Simulation summary

formula  system  functional  remark  result
gaseous In  name: indium atom  ωB97M-V//ωB97X-D3(BJ)  not checked against measurements; an atom's spin-orbit lowering may be too small  EA (adiabatic) 0.24 eV
gaseous YH(NHMe)  name: hydrido(methylamido)yttrium  ωB97M-V//ωB97X-D3(BJ)  not checked against measurements  EA (adiabatic) 0.77 eV
gaseous CF3CF2CFCF2CF3  -  ωB97M-V//ωB97X-D3(BJ)  not checked against measurements  EA (adiabatic) 2.77 eV
gaseous BMeBr2  name: dibromo(methyl)borane  B2GP-PLYP-D3(BJ)//ωB97X-D3(BJ)  not checked against measurements  EA (adiabatic) 0.33 eV; negative-ion vertical detachment energy 1.39 eV
gaseous Al(OH)3  name: trihydroxoaluminium  CCSD(T)//ωB97X-D3(BJ)  not checked against measurements; the ion is at best metastable  EA (adiabatic) 0.02 eV; negative-ion vertical detachment energy 0.92 eV
gaseous Ru(PhEt)(cod)  name: (1,5-cyclooctadiene)(ethylbenzene)ruthenium  PBE0-D3(BJ)//ωB97X-D3(BJ)  not checked against measurements; the ion is at best metastable; a dipole-bound anion wouldn't show in this basis  EA (adiabatic) -0.33 eV
gaseous GePhCl2  name: dichloro(phenyl)germanium  ωB97M-V//ωB97X-D3(BJ)  not checked against measurements  EA (adiabatic) 3.08 eV
gaseous Mo(CO)6  name: hexacarbonylmolybdenum  r2SCAN-D4//ωB97X-D3(BJ)  not checked against measurements  EA (adiabatic) 0.82 eV; negative-ion vertical detachment energy 1.65 eV
gaseous SnMe3Ph  name: trimethyl(phenyl)tin  r2SCAN-D4//ωB97X-D3(BJ)  not checked against measurements; the ion is at best metastable  EA (adiabatic) -0.38 eV; negative-ion vertical detachment energy 0.78 eV
gaseous nOctSH  name: 1-octanethiol  ωB97M-V//ωB97X-D3(BJ)  not checked against measurements; the ion is at best metastable  adiabatic electron affinity for forming the anion as weakly bound fragments -0.51 eV; vertical electron detachment energy of the weakly bound anionic fragment complex 2.64 eV
gaseous Si(nBu)F2  name: butyldifluorosilicon  ωB97M-V//ωB97X-D3(BJ)  -  EA (adiabatic) 1.74 eV
gaseous ZnEt(AsH3)  name: (arsine)(ethyl)zinc  ωB97M-V//ωB97X-D3(BJ)  not checked against measurements  adiabatic electron affinity for forming the anion as weakly bound fragments 0.89 eV
gaseous MoMe(CO)2  name: dicarbonyl(methyl)molybdenum  ωB97M-V//ωB97X-D3(BJ)  not checked against measurements; a ground state's spin is unsure  EA (adiabatic) 1.53 eV; negative-ion vertical detachment energy 2.37 eV
gaseous WCl4(OH2)  name: aquatetrachlorotungsten  ωB97M-V//ωB97X-D3(BJ)  not checked against measurements  EA (adiabatic) 2.28 eV
gaseous NbF  name: niobium monofluoride  ωB97M-V//ωB97X-D3(BJ)  not checked against measurements; a ground state's spin is unsure  EA (adiabatic) 0.92 eV; negative-ion vertical detachment energy 0.94 eV
gaseous Sc(NH2)3  name: triamidoscandium  PBE0-D3(BJ)//ωB97X-D3(BJ)  not checked against measurements; the ion is at best metastable  EA (adiabatic) 0.11 eV; negative-ion vertical detachment energy 0.42 eV
gaseous SnMe3(dmae)  name: (2-dimethylaminoethoxo)trimethyltin  ωB97M-V//ωB97X-D3(BJ)  not checked against measurements; the ion is at best metastable; a dipole-bound anion wouldn't show in this basis  EA (adiabatic) -0.45 eV
gaseous SiF3Br  name: bromotrifluorosilane  ωB97M-V//ωB97X-D3(BJ)  not checked against measurements  EA (adiabatic) 0.38 eV; negative-ion vertical detachment energy 2.70 eV
gaseous OCH2CF3  name: 2,2,2-trifluoroethoxyl radical  ωB97M-V//ωB97X-D3(BJ)  -  EA (adiabatic) 2.45 eV
gaseous HBr  name: hydrogen bromide  r2SCAN-D4//ωB97X-D3(BJ)  not checked against measurements; the ion is at best metastable  adiabatic electron affinity for forming the anion as weakly bound fragments 0.00 eV; vertical electron detachment energy of the weakly bound anionic fragment complex 2.49 eV
gaseous SiHClBr2  name: dibromochlorosilane  PBE0-D3(BJ)//ωB97X-D3(BJ)  not checked against measurements  EA (adiabatic) 0.97 eV; negative-ion vertical detachment energy 2.78 eV
gaseous Ti(NMe2)3  name: tris(dimethylamido)titanium  PBE0-D3(BJ)//ωB97X-D3(BJ)  not checked against measurements; a ground state's spin is unsure  EA (adiabatic) 0.08 eV; negative-ion vertical detachment energy 0.54 eV
gaseous AlCl(NH3)  name: amminechloroaluminium  CCSD(T)//ωB97X-D3(BJ)  not checked against measurements; the ion is at best metastable; a dipole-bound anion wouldn't show in this basis  adiabatic electron affinity for forming the anion as weakly bound fragments -0.12 eV
gaseous NbO(OMe)  name: methoxooxoniobium  r2SCAN-D4//ωB97X-D3(BJ)  not checked against measurements; a ground state's spin is unsure  EA (adiabatic) 1.04 eV; negative-ion vertical detachment energy 1.25 eV
gaseous SbH2Ph  name: dihydrido(phenyl)antimony  CCSD(T)//ωB97X-D3(BJ)  not checked against measurements; the ion is at best metastable  EA (adiabatic) -0.33 eV; negative-ion vertical detachment energy 0.66 eV
gaseous Mo(iPrCp)H2  name: dihydrido(isopropylcyclopentadienyl)molybdenum  r2SCAN-D4//ωB97X-D3(BJ)  not checked against measurements; a ground state's spin is unsure  EA (adiabatic) 1.10 eV; negative-ion vertical detachment energy 1.26 eV
gaseous WF4(NHtBu)  name: (tert-butylamido)tetrafluorotungsten  ωB97M-V//ωB97X-D3(BJ)  not checked against measurements  EA (adiabatic) 1.57 eV
gaseous Ti(NMe2)(OH)2  name: (dimethylamido)dihydroxotitanium  B2GP-PLYP-D3(BJ)//ωB97X-D3(BJ)  not checked against measurements; a ground state's spin is unsure  EA (adiabatic) 0.06 eV; negative-ion vertical detachment energy 0.61 eV
gaseous Ir(CO)(OH2)  name: aqua(carbonyl)iridium  ωB97M-V//ωB97X-D3(BJ)  not checked against measurements  EA (adiabatic) 0.62 eV
gaseous WOF3(AsH3)  name: (arsine)trifluorooxotungsten  ωB97M-V//ωB97X-D3(BJ)  not checked against measurements; a ground state's spin is unsure  EA (adiabatic) 1.29 eV
gaseous CoI(CO)  name: carbonyliodocobalt  PBE0-D3(BJ)//ωB97X-D3(BJ)  not checked against measurements  EA (adiabatic) 1.75 eV
gaseous ZnMe(OtBu)  name: (tert-butoxo)(methyl)zinc  PBE0-D3(BJ)//ωB97X-D3(BJ)  not checked against measurements; the ion is at best metastable  EA (adiabatic) -0.15 eV; negative-ion vertical detachment energy 0.86 eV